Calculations on the reaction Mo(CH2CHCH2)Cp(CO)2* → Mo(CH2CHCH2)(CO)2* + (Cp)* on Mo(110) precovered with 4.6 H per nm² (1.75 nm² cell) with optB88-vdW//rev-vdW-DF2 (remark: the same calculation in rev-vdW-DF2 missed its lab check on clean surfaces' barriers; DFT didn't follow the whole path; the clean surface's value is doubtful) yield a change in transition-state energy from the clean surface, with both energies relative to the gas of 0.57 eV. Calculations on the reaction Ru(C2H5)Cp(CO)2* + H* → Ru(C2H5)(CO)2* + CpH* on Ru(0001) precovered with 10.1 H per nm² (1.59 nm² cell) with r2SCAN+rVV10//rev-vdW-DF2 (remark: the same calculation in rev-vdW-DF2 missed its lab check on clean surfaces' barriers; the layer rearranges into a higher form than its reference, and a lower one may exist; the search may have missed a lower arrangement of the layer; a lower path, on which other bonds change too, may exist; only an estimate, as no saddle converged; the clean surface's cell may differ in width; the clean surface's value is doubtful) yield a change in transition-state energy from the clean surface, with both energies relative to the gas of 1.78 eV. Calculations on the reaction Cu(acac)2* → Cu(acac)* + acac* on Al-terminated θ-CuAl2(001) precovered with 2.7 C2H5 per nm² (1.83 nm² cell, acac: acetylacetonate) with r2SCAN+rVV10//rev-vdW-DF2 (remark: the same calculation in rev-vdW-DF2 missed its lab check on clean surfaces' barriers; the saddle has no imaginary mode on a rigid slab; the surface itself rearranges; the clean surface's value is doubtful; it binds differently on the clean surface) yield a change in transition-state energy from the clean surface, with both energies relative to the gas of 0.04 eV. Calculations on the elementary step N₂H₄(ad) → NH₂NH(ad) + H(ad) on acac-modified Rh(111) (ligand density 1.9 nm⁻²) (1.57 nm² cell, acac: acetylacetonate) with RPBE//rev-vdW-DF2 (remark: the barrier may be too high, as the path starts above the reactants' lowest state; the clean surface's cell may differ in width) yield a change in transition-state energy from the clean surface, with both energies relative to the gas of 0.14 eV. Calculations on the reaction H₂O* + F* → HF* + OH* on Ir(111) precovered with 13.6 F per nm² (1.03 nm² cell) with RPBE//rev-vdW-DF2 (remark: the clean surface's value is doubtful; the barrier may be too low, as DFT didn't follow the whole path) yield a change in transition-state energy from the clean surface, with both energies relative to the gas of -0.45 eV. With r2SCAN+rVV10//rev-vdW-DF2, we obtain for the reaction CoCl* + H* → Co* + HCl* on Si-terminated CoSi2(111) precovered with 8.1 Cl per nm² (1.12 nm² cell) (remark: the same calculation in rev-vdW-DF2 missed its lab check on clean surfaces' barriers; the layer rearranges into a higher form than its reference, and a lower one may exist; only an estimate, as no saddle converged) a change in transition-state energy from the clean surface, with both energies relative to the gas of 2.75 eV. Calculations on the reaction MoCl* → Mo* + Cl* on Si-terminated tetragonal MoSi2(112) precovered with 12.1 O per nm² (1.24 nm² cell) with RPBE//rev-vdW-DF2 (remark: the layer has a lower arrangement that the search missed; the saddle has no imaginary mode on a rigid slab; the surface itself rearranges; the layer rearranges into a higher form than its reference, and a lower one may exist; may include a further rebuilding of the surface) yield a change in transition-state energy from the clean surface, with both energies relative to the gas of 1.26 eV.